Computed values

HF$_{2}$⁻-mediated Si–O bond scission in aqueous Si(OH)$_{3}$-OTi(OH)$_{3}$ (a molecular model of titanium silicate) (associative alternative to the lowest reaction path identified, at 1 M etchant with 3 more explicit waters) was studied in LC-ωPBE-D3(BJ)/SMD//B3LYP-D4 (remark: this method missed its lab check; the metal has fewer neighbors than in many solids, so may react far more easily than its film; the metal may hold too few waters; forms with a further bridge, which can be much lower, were left out), where its overall free-energy barrier ΔG‡ (25 °C, largest climb from the reactants or any earlier minimum) equals 56.6 kJ mol⁻¹.
the bond-cleaving attack of water, assisted by H$_{3}$PO$_{4}$, on the Si–O bond of the SiON cluster model Si(NH$_{2}$)$_{2}$(OH)-OSiH$_{3}$ in the aqueous phase (3 additional explicit H₂O, etchant at 1 mol L⁻¹, associative reaction path) was studied in ωB97M-V/SMD//B3LYP-D4 (remark: this method missed its lab check; the vibrations don't confirm a saddle), where its electronic energy change from the isolated reactants to the first TS (silicon–oxygen bond formation and hydrogen transfer) equals -71.3 kJ mol⁻¹.
dissociative electron attachment to gas-phase Ru(O)H yielding RuO⁻ + H was studied in ωB97M-V//ωB97X-D3(BJ) (remark: not checked against measurements), where its thermodynamic threshold energy at 0 K equals 1.47 eV.
A Zn atom (neighbours O at 1.93, 1.98, 1.99 and 2.02 Å; nearest metal Zn at 3.08 Å) in amorphous 4:2:3 indium-gallium-zinc oxide (pristine structure from quench run 3) was studied in HSE06 ΔSCF on r²SCAN geometries (remark: not checked against measurements; a learned potential made the glass), where its Zn 2p chemical shift in binding energy, referenced to the average of all Zn sites in the defect-free film equals -0.35 eV.